1. SnMoSe4, Br substituting for Se (next to 2 Mo and 1 Sn) in a sheet, 1 in 24: r2SCAN+SOC (remark: doubtful: it includes the strain energy of another functional's geometry) ΔE_sub -0.64 eV
2. AcAt3, (0001) film, about 12 Å thick, with I for the outermost At: HSE06 electron affinity χ 2.85 eV
3. CdZn4Te5(100) surface in I-4, No. 82, 4.9 Å film: HSE06 surface energy per unit area 0.41 J/m^2
4. Hf2ZrC3 in P-3m1, No. 164, niobium incorporated on the zirconium sublattice, 25% Nb: HSE06 average DOS within approximately ±0.4 eV of the Fermi level 0.136 states/eV per atom
5. Ni3Sn-type UPt3(0001) surface, 7.4 Å film: PBEsol+SOC (remark: doubtful) average DOS within approximately ±0.2 eV of the Fermi level 1.724 states/eV per atom, highest spin moment of any atom 1.262 Bohr magnetons, maximum absolute site-resolved orbital moment m_orb 1.628 Bohr magnetons
6. MnIr3Al2(10-10) surface in P-3m1, No. 164, 14.7 Å film: r2SCAN surface energy per unit area 2.63 J/m^2
7. InGa2P3 in P2, No. 3, neutral phosphorus vacancy (next to 3 Ga and 1 In), 24-atom cell: HSE06 (remark: doubtful: a missing or small moment may come from starting with too little spin, or none) calculated ε(lowest unoccupied) − ε(highest occupied) 0.000 eV, total magnetization of the cell 0.000 Bohr magnetons, highest spin moment of any atom 0.000 Bohr magnetons
8. WPt2Ge3(010) surface in Pmc2_1, No. 26, 9.3 Å film: r2SCAN+SOC average DOS within approximately ±0.2 eV of the Fermi level 0.595 states/eV per atom
9. Ta5Mo2 in R-3m, (0001) surface, 6.5 Å film: PET-MAD-S 1.6 (machine-learned potential) surface energy per unit area 3.50 J/m^2
10. Si2CGe(110) surface in Fmm2, No. 42, 6.5 Å film: HSE06 electron affinity χ 4.49 eV
11. IrGaGe2(010) surface in Cmcm, No. 63, 12.8 Å film: OFR2 average DOS within approximately ±0.2 eV of the Fermi level 0.366 states/eV per atom
12. In7P5Sb2 in R3m, No. 160: r2SCAN unit-cell parameter a 4.303 Å, unit cell dimension c 74.13 Å